gas-phase dissociative ionization e⁻ + CH2NHMe → NHMe⁺ (rearranged) + CH2 + 2 e⁻, parent molecule: methylaminomethyl radical; PBE0-D3(BJ)//ωB97X-D3(BJ) (remark: not checked against measurements); Eth (thermochemical, 0 K) 10.32 eV
dipolar dissociation (DD) channel e⁻ + H2NO → H⁻ + [HNO]⁺ + e⁻ (gas phase); PBE0-D3(BJ)//ωB97X-D3(BJ) (remark: not checked against measurements); Eth (thermochemical, 0 K) 12.37 eV
the gas-phase dissociative ionization e⁻ + AlCl2(OSiMe3) → AlCl2 + OSiMe3⁺ (rearranged) + 2 e⁻; PBE0-D3(BJ)//ωB97X-D3(BJ) (remark: not checked against measurements); Eth (thermochemical, 0 K) 11.48 eV
gas-phase dissociative ionization e⁻ + PH2(tBu) → PH2 + tBu⁺ + 2 e⁻; ωB97M-V//ωB97X-D3(BJ) (remark: not checked against measurements); Eth (thermochemical, 0 K) 9.40 eV